{"formula": "Hf2Fe12P7", "sg": "P-6", "xc": "r2SCAN", "mean Bader basin volume V_Bader of Hf [Å³]": 12.5, "mean Bader basin volume V_Bader of Fe [Å³]": 10.1, "mean Bader basin volume V_Bader of P [Å³]": 14.0}
{"formula": "Rb2TeBr2Cl4", "sg": "I4/m", "xc": "r²SCAN+rVV10", "mean Bader basin volume V_Bader of Rb [Å³]": 28.5, "mean Bader basin volume V_Bader of Te [Å³]": 17.6, "mean Bader basin volume V_Bader of Br [Å³]": 37.3, "mean Bader basin volume V_Bader of Cl [Å³]": 32.2}
{"formula": "MnTi2SbO8", "sg": "Cmmm", "xc": "r²SCAN+U", "mean Bader basin volume V_Bader of Mn [Å³]": 7.6, "mean Bader basin volume V_Bader of Ti [Å³]": 6.9, "mean Bader basin volume V_Bader of Sb [Å³]": 8.9, "mean Bader basin volume V_Bader of O [Å³]": 12.5}
{"formula": "C10H16O5", "sg": "P1", "xc": "r²SCAN+rVV10", "mean Bader basin volume V_Bader of C [Å³]": 7.1, "mean Bader basin volume V_Bader of H [Å³]": 6.4, "mean Bader basin volume V_Bader of O [Å³]": 14.1}
{"formula": "Na2ZnSn2S6", "sg": "Fdd2", "xc": "r²SCAN+rVV10", "mean Bader basin volume V_Bader of Na [Å³]": 10.6, "mean Bader basin volume V_Bader of Zn [Å³]": 13.2, "mean Bader basin volume V_Bader of Sn [Å³]": 17.7, "mean Bader basin volume V_Bader of S [Å³]": 33.9}
{"formula": "Mg7Zr", "sg": "I4/mmm", "xc": "r2SCAN", "mean Bader basin volume V_Bader of Mg [Å³]": 17.1, "mean Bader basin volume V_Bader of Zr [Å³]": 58.4}
{"formula": "C11H10N4O", "sg": "Aea2", "xc": "r²SCAN+rVV10", "mean Bader basin volume V_Bader of C [Å³]": 9.3, "mean Bader basin volume V_Bader of H [Å³]": 5.2, "mean Bader basin volume V_Bader of O [Å³]": 15.9, "mean Bader basin volume V_Bader of N [Å³]": 14.7}
{"formula": "AgBr2Cl", "sg": "Cm", "xc": "r²SCAN+rVV10", "mean Bader basin volume V_Bader of Ag [Å³]": 19.1, "mean Bader basin volume V_Bader of Br [Å³]": 30.6, "mean Bader basin volume V_Bader of Cl [Å³]": 25.4}
{"formula": "FrLiMgS2", "sg": "I-4m2", "xc": "r²SCAN+rVV10", "mean Bader basin volume V_Bader of Fr [Å³]": 39.9, "mean Bader basin volume V_Bader of Li [Å³]": 3.5, "mean Bader basin volume V_Bader of Mg [Å³]": 6.2, "mean Bader basin volume V_Bader of S [Å³]": 37.9}
{"formula": "LaMg2CrN4", "sg": "Pmn21", "xc": "r2SCAN", "mean Bader basin volume V_Bader of La [Å³]": 20.7, "mean Bader basin volume V_Bader of Mg [Å³]": 5.4, "mean Bader basin volume V_Bader of Cr [Å³]": 8.1, "mean Bader basin volume V_Bader of N [Å³]": 17.8}
{"formula": "FeTeBr7", "sg": "P1", "xc": "r²SCAN+U+rVV10", "mean Bader basin volume V_Bader of Fe [Å³]": 12.6, "mean Bader basin volume V_Bader of Te [Å³]": 21.2, "mean Bader basin volume V_Bader of Br [Å³]": 37.5}
{"formula": "Rb2UBrCl6", "sg": "P1", "xc": "r²SCAN+U", "mean Bader basin volume V_Bader of Rb [Å³]": 29.5, "mean Bader basin volume V_Bader of U [Å³]": 17.3, "mean Bader basin volume V_Bader of Br [Å³]": 49.5, "mean Bader basin volume V_Bader of Cl [Å³]": 34.2}
{"formula": "Zr2Rh5ZnB2", "sg": "P4/mbm", "xc": "r2SCAN", "mean Bader basin volume V_Bader of Zr [Å³]": 12.4, "mean Bader basin volume V_Bader of Rh [Å³]": 16.4, "mean Bader basin volume V_Bader of Zn [Å³]": 11.9, "mean Bader basin volume V_Bader of B [Å³]": 7.6}
{"formula": "Ti2MnIr2AgAl2", "sg": "P-4m2", "xc": "r2SCAN", "mean Bader basin volume V_Bader of Ti [Å³]": 9.1, "mean Bader basin volume V_Bader of Mn [Å³]": 14.3, "mean Bader basin volume V_Bader of Ir [Å³]": 25.7, "mean Bader basin volume V_Bader of Ag [Å³]": 17.6, "mean Bader basin volume V_Bader of Al [Å³]": 6.0}
{"formula": "Ca2CuIrN2", "sg": "Pmmm", "xc": "r2SCAN", "mean Bader basin volume V_Bader of Ca [Å³]": 12.7, "mean Bader basin volume V_Bader of Cu [Å³]": 17.6, "mean Bader basin volume V_Bader of Ir [Å³]": 25.4, "mean Bader basin volume V_Bader of N [Å³]": 13.7}
{"formula": "Ca2Al(OH)6Br·2H2O", "sg": "P-1", "xc": "r²SCAN+rVV10", "mean Bader basin volume V_Bader of Ca [Å³]": 11.6, "mean Bader basin volume V_Bader of Al [Å³]": 3.2, "mean Bader basin volume V_Bader of O [Å³]": 16.7, "mean Bader basin volume V_Bader of H [Å³]": 2.9, "mean Bader basin volume V_Bader of Br [Å³]": 37.1}